First-principles data

With PBEsol, we obtain for monoclinic La$_{3}$Ni$_{4}$Si$_{2}$(0 1 0) surface (space group C2/m) (film 8.0 angstroms in thickness) a surface energy of 1.51 J/m².
With r²SCAN, we obtain for a neutral Co-on-Au antisite in AuCoO2 (space group P63/mmc) (32-atom cell) (remark: doubtful: the run may have ended in a false, metastable or unconverged electronic or spin state) a theoretical gap between filled and empty levels of 0.000 eV.
Calculations on Nb3Mn2Ru (space group P4/mmm) with MS0 yield a density of states within about 0.4 eV of the Fermi level of 0.582 states/eV per atom.
With r²SCAN, we obtain for a neutral missing Se atom (v$_{Se}$) (site 2 of 3) in monoclinic Se$_{5}$Y$_{6}$Zn (space group C2/m) (supercell size: 36 atoms) a mean outward shift of the defect site's first shell of neighbours of -0.039 Å and a largest shift of a host atom of 0.057 Å.
With r2SCAN+SOC, we obtain for tetragonal Ge$_{2}$LaRh$_{4}$(0 0 1) surface (space group P4$_{2}$/mnm) (film 9.7 angstroms in thickness) (remark: doubtful: it includes the strain energy of another functional's geometry) a surface energy of 1.88 J/m².
With vdW-DF2, we obtain for orthorhombic Ga$_{2}$PdY(0 1 0) surface (space group Cmcm) (film 10.0 angstroms in thickness) a work function of 3.15 eV.
Calculations on monoclinic Al$_{2}$MgSSe$_{3}$ (space group Cm) with HSE06 yield a formation energy of -1.17 eV per atom.
With LDA, we obtain for the (001) surface of Ni8Te (space group I4/mmm) (7.2 Å film) a work function of 4.66 eV.
Calculations on a (100) slab of F$_{2}$HTl (roughly 9 angstroms thick, using the ordered phase's crystallographic axes) with r²SCAN yield an electron affinity of 2.93 eV.
With HSE06, we obtain for Te replacing Sb (Te$_{Sb}$) (site 1 of 3) in triclinic ordered InP$_{0.625}$Sb$_{0.375}$ (space group P1) (site fraction 1/6) (remark: doubtful: it includes the strain energy of another functional's geometry) a substitution energy of 0.13 eV.
With HSE06, we obtain for monoclinic Ag$_{2}$La$_{2}$O$_{5}$(1 0 0) surface (space group C2/m) (film 6.1 angstroms in thickness) a theoretical band gap of 0.00 eV.
With PBEsol, we obtain for tetragonal Br$_{4}$Cl$_{2}$Rb$_{2}$Te(1 0 1) surface (space group I4/m) (film 12.2 angstroms in thickness) (remark: doubtful: the cells may differ in a second way, such as a distortion that only some of them made, so their differences needn't come from the stated change) a surface energy of 0.05 J/m².
Calculations on Sr replacing Mg (Sr$_{Mg}$) in rhombohedral I$_{4}$MgV (space group R$\bar{3}$m) (site fraction 1/4) with r2SCAN+D3(BJ) yield a lattice constant a of 4.187 Å, a lattice constant c of 41.13 Å, a mean distance from the doped site to its 6 nearest neighbours of 3.141 Å and a change in volume per atom of 3.953 %.
With HSE12s, we obtain for a 2D slab of orthorhombic aluminum oxide chloride (space group Pca2$_{1}$) (N = 2 layers) an ionization potential of 9.29 eV.
With BEEF-vdW, we obtain for monoclinic Ge$_{4}$Hf$_{4}$Ni (space group C2/m) a density of states within about 0.2 eV of the Fermi level of 0.501 states/eV per atom.
With HSE06+D3(BJ), we obtain for a neutral H interstitial (H$_{i}$) in hexagonal titanium(IV) telluride (space group P6$_{3}$mc) (supercell size: 24 atoms) a density of states within about 0.4 eV of the Fermi level of 0.256 states/eV per atom.
With LDA (VWN), we obtain for orthorhombic Ag$_{5}$Sn (space group Cmmm) a density of states within about 0.2 eV of the Fermi level of 0.296 states/eV per atom.
Calculations on hexagonal PRuY (space group P$\bar{6}$2m) with sX-LDA yield a density of states within about 0.4 eV of the Fermi level of 0.217 states/eV per atom.
Calculations on tetragonal Pb$_{4}$SSe$_{2}$Te(1 1 0) surface (space group P4/mmm) (film 6.2 angstroms in thickness) with PBEsol yield a surface energy of 0.14 J/m².
Calculations on L12 Ni$_{3}$Pt(3 1 1) surface (space group Pm$\bar{3}$m) (film 6.5 angstroms in thickness) with WC (remark: doubtful) yield a net magnetic moment of 0.65 μB per atom.
With HSE06, we obtain for Cr replacing Mo (Cr$_{Mo}$) (next to 9 Mo, 2 Ta and 3 Ti) in orthorhombic Mo$_{8}$TaTi$_{3}$ (space group Immm) (site fraction 1/24) a substitution energy of 1.47 eV.
Calculations on monoclinic Ga$_{3}$PdSn(0 1 0) surface (space group P2$_{1}$/m) (film 5.8 angstroms in thickness) with r2SCAN+SOC yield a work function of 4.48 eV.
Calculations on tetragonal NZr$_{2}$(1 0 1) surface (space group I4$_{1}$/amd) (film 8.1 angstroms in thickness) with r²SCAN yield a surface energy of 2.27 J/m².
Calculations on Ge replacing Al (Ge$_{Al}$) in hexagonal Al$_{3}$Hf$_{3}$Rh$_{2}$ (space group P$\bar{6}$2m) (site fraction 1/9) with r²SCAN yield a lattice constant a of 7.114 Å, a lattice constant c of 3.272 Å, a mean distance from the doped site to its 12 nearest neighbours of 3.014 Å and a change in volume per atom of -0.317 %.
With r²SCAN, we obtain for In substituting for Ga in Ca2GaAl (space group Cmcm) (1 in 8) a lattice constant a of 9.306 Å, a lattice constant b of 7.691 Å, a lattice constant c of 5.570 Å, a mean distance from the doped site to its 2 nearest neighbours of 2.810 Å and a change in volume per atom of 1.367 %.
Calculations on monoclinic BaPt$_{2}$Sb$_{2}$(1 1 0) surface (space group C2/m) (film 19.1 angstroms in thickness) with r2SCAN+rVV10+SOC yield a density of states within about 0.2 eV of the Fermi level of 0.484 states/eV per atom.
With r²SCAN, we obtain for Zn substituting for Cu in Hf4CuGaC2 (space group P-6m2) (1 in 4) a substitution energy of -0.43 eV.
Calculations on S replacing Cl (S$_{Cl}$) in monoclinic AgBi$_{2}$ClSe$_{3}$ (space group P2$_{1}$/m) (site fraction 1/4) with HSE06 yield a theoretical widest gap near the Fermi level of 1.181 eV and a theoretical gap between filled and empty levels of 0.000 eV.
Calculations on Sr replacing Rb (Sr$_{Rb}$) in orthorhombic AsHRb$_{2}$ (space group Cmcm) (site fraction 1/16) with r²SCAN yield a lattice constant a of 8.479 Å, a lattice constant b of 7.978 Å, a lattice constant c of 8.471 Å, a mean distance from the doped site to its 2 nearest neighbours of 3.076 Å and a change in volume per atom of -0.971 %.
With rev-vdW-DF2, we obtain for monoclinic Al$_{2}$GeLa$_{8}$ (space group C2/m) (remark: doubtful: it includes the strain energy of another functional's geometry) a formation energy of -0.29 eV per atom.
With HSE06, we obtain for Sr replacing Ba (Sr$_{Ba}$) in monoclinic Ba$_{2}$LaNbO$_{6}$ (space group C2/m) (site fraction 1/6) a theoretical widest gap near the Fermi level of 4.654 eV and a theoretical gap between filled and empty levels of 4.654 eV.
Calculations on monoclinic AlGa$_{2}$InSe$_{6}$(0 0 1) surface (space group C2/c) (film 6.5 angstroms in thickness) with r²SCAN yield a surface energy of 0.21 J/m².